First-principles data

We ran GGA-PBEsol on Mn4Co2SiGe (space group P-4m2) and found that its D(E) averaged from about 0.2 eV below to about 0.2 eV above EF is 0.779 states/eV per atom, its near-EF spin polarization is 98.01 % and its largest single-site spin moment (m_max) is 2.679 Bohr magnetons.

We ran HISS on Ti3Al (space group #223) (in the unit cell of V3Al) and found that its D(E) averaged from about 0.2 eV below to about 0.2 eV above EF is 0.834 states/eV per atom.

We ran GGA-PBEsol on Cr2B3 (space group #63) (+1% [010] uniaxial strain, lateral dimensions fixed) and found that its D(E) averaged from about 0.2 eV below to about 0.2 eV above EF is 0.627 states/eV per atom, its strain energy is 1.379 meV per atom and its axial stress under uniaxial loading (tensile positive) is 6.159 GPa.

We ran r²SCAN on Hf2ZrTiN4 (space group C2/m) (+2% uniaxial strain along [100], other dimensions held) and found that its D(E) averaged from about 0.2 eV below to about 0.2 eV above EF is 0.361 states/eV per atom, its strain energy is 6.007 meV per atom and its axial stress under uniaxial loading (tensile positive) is 8.758 GPa.

We ran r²SCAN on Au2AgSn4 (space group #166) and found that its D(E) averaged from about 0.2 eV below to about 0.2 eV above EF is 0.385 states/eV per atom.

When CuCdF5 (space group #12) is calculated with GGA-PBEsol, the D(E) averaged from about 0.2 eV below to about 0.2 eV above EF is 0.194 states/eV per atom, the near-EF spin polarization is 43.77 % and the largest single-site spin moment (m_max) is 0.595 Bohr magnetons.

When ordered Hf0.5Zr0.5B2 (space group #191) is calculated with r²SCAN, the D(E) averaged from about 0.2 eV below to about 0.2 eV above EF is 0.099 states/eV per atom.

When Zr7Mn2 (space group C2/m) (on the lattice of Ti7Mn2) is calculated with r²SCAN, the D(E) averaged from about 0.2 eV below to about 0.2 eV above EF is 0.773 states/eV per atom.